{"formula": "CdCl2", "sg": "No. 166", "case": "nanosheet, 2L", "xc": "r2SCAN", "E_vac − E_CBM [eV]": 3.90}
{"formula": "GaInSeTe", "sg": "No. 160", "case": "nanosheet, 2L", "xc": "PBE+D3", "remark": "doubtful", "E_vac − E_CBM [eV]": 4.52}
{"formula": "SiO2", "sg": "No. 82", "case": "(110) slab, thickness t = 6.3 Å", "measured": "SiO2 (amorphous): electron affinity 0.9 eV (298 K)", "xc": "PBE+D3(BJ)", "E_vac − E_CBM [eV]": 4.74}
{"formula": "SnCs2Br2I4", "sg": "No. 44", "case": "(110) slab, thickness t = 20.6 Å", "xc": "RPBE", "E_vac − E_CBM [eV]": 5.10}